According to HSE06 hybrid DFT, a Si dangling bond (backed by two Si and one Ge, a model of the Pb1 centre) near the interface of SiO2 on Si0.5Ge0.5(001) strained to Si (1.0 Å into the Si0.5Ge0.5 from interface 1, total charge -1, reaction: Si-H + H in a bond of the channel → bare Si + H2) (remark: one path at one site in one model; the bonds that change differ from those named; this method missed its lab check) has an energy of the initial state relative to the neutral dangling bond alone, H2 in the gas and an electron at the conduction edge of Si0.5Ge0.5 of -0.19 eV and an energy of the transition state relative to the neutral dangling bond alone, H2 in the gas and an electron at the conduction edge of Si0.5Ge0.5 of 1.05 eV.